DFT results

We ran r2SCAN+rVV10//rev-vdW-DF2 on surface-bound CH2CHCH2 on the mixed Al/Co-terminated (110) plane of CoAl (cell cross-section 0.91 nm^2) (remark: not checked against measurements; the energy of spin polarization is rev-vdW-DF2's; the slab's lower magnetic state isn't used) and found that its adlayer formation energy per adsorbate at 4.4/nm², with gaseous CH4 and H2 as reference states is 2.21 eV.
When an adlayer of SiCl on Si-terminated C54-TiSi2(111) (1.36 nm² cell) is calculated with RPBE//rev-vdW-DF2 (remark: not checked against measurements; the surface itself rearranges), the adsorbate formation energy, averaged over all adsorbates at 2.9/nm², with respect to SiH4(g), HCl(g) and H2(g) is -0.74 eV, the adsorbate formation energy, averaged over all adsorbates at 4.4/nm², with respect to SiH4(g), HCl(g) and H2(g) is -0.70 eV, the adsorbate formation energy, averaged over all adsorbates at 8.8/nm², with respect to SiH4(g), HCl(g) and H2(g) is -0.49 eV and the adsorbate formation energy, averaged over all adsorbates at 10.3/nm², with respect to SiH4(g), HCl(g) and H2(g) is -0.30 eV.
When an adlayer of MoCp on Mo(111) (cell cross-section 1.55 nm^2) is calculated with r2SCAN+rVV10//rev-vdW-DF2 (remark: not checked against measurements), the average formation energy per adsorbed species at 0.6 per square nanometre, referred to solid molybdenum and the gases CH4 and H2 is 3.83 eV, the average formation energy per adsorbed species at 1.3 per square nanometre, referred to solid molybdenum and the gases CH4 and H2 is 3.86 eV, the average formation energy per adsorbed species at 1.9 per square nanometre, referred to solid molybdenum and the gases CH4 and H2 is 3.97 eV, the average formation energy per adsorbed species at 2.6 per square nanometre, referred to solid molybdenum and the gases CH4 and H2 is 4.04 eV, the average formation energy per adsorbed species at 3.2 per square nanometre, referred to solid molybdenum and the gases CH4 and H2 is 4.35 eV and the average formation energy per adsorbed species at 3.9 per square nanometre, referred to solid molybdenum and the gases CH4 and H2 is 4.68 eV.
When F/Rh(111) adlayer system with atomic F (cell cross-section 1.01 nm^2) is calculated with rev-vdW-DF2, the integral formation energy per adsorbate at 13.9 nm⁻², referred to gaseous F2 is -2.18 eV and the integral formation energy per adsorbate at 15.9 nm⁻², referred to gaseous F2 is -2.05 eV.